Simulation summary

Q: What does HSE06 give for Hf3Zr2C2N3 (space group I4mm)?
A: The computed electronic band gap is 0.00 eV.